r2SCAN gives La2MoO5 (P4/m, tetragonal) a modulus of elasticity in shear of 54 GPa and a modulus of elasticity in tension of 144 GPa.
PBEsol predicts that a (210)-oriented surface of ZrNb3Mn4Sb4 (P-43m, cubic) has an E_surf of 1.81 J m-2.
r2SCAN+rVV10 predicts that BiGeSe4 (P2/c) has a volume of 28.5 Å³/atom.
r2SCAN+rVV10 predicts that AlSbSiO6 (Pnc2, orthorhombic) has a magnetic moment of 0.00 Bohr magnetons per atom.
In the lab, VO (rock-salt, Fm-3m) shows a density of 5.758 g/cm³ (287 K). r2SCAN+U gives VO (Cmcm, orthorhombic) a density of 5.55 g cm⁻³ and a signed distance to the hull of all other phases (positive above) of 19 meV atom⁻¹.
r2SCAN gives AcS2 (C2/m, monoclinic) a magnetic moment of 0.00 Bohr magnetons per atom.
r2SCAN+rVV10 predicts that InBS3 (R-3, rhombohedral) has a volume of 19.9 Å³/atom.
r2SCAN gives Mg3FeRu3Sb2TeO20 (Cmm2, orthorhombic) a heat of formation of -1.63 eV/atom.
r2SCAN predicts that La3V4O12 (P2_1/m, monoclinic) has a volume of 11.9 Å³/atom.
r2SCAN gives a (10-17)-oriented surface of HfTiMn4 (R3m, rhombohedral) an E_surf of 2.32 J m-2.
r2SCAN+rVV10 predicts that Be3Sb2P4 (C2/m, monoclinic) has a density of 3.75 g cm⁻³, a signed distance to the hull of all other phases (positive above) of 67 meV atom⁻¹ and a cohesive energy of the solid of 3.72 eV/atom.
r2SCAN+rVV10 predicts that AuSn2SiAs3 (Pc, monoclinic) has a density of 6.79 g cm⁻³, a signed distance to the hull of all other phases (positive above) of 135 meV atom⁻¹, a cohesive energy of the solid of 3.52 eV/atom and a density of states at the Fermi level of 0.18 per eV per atom.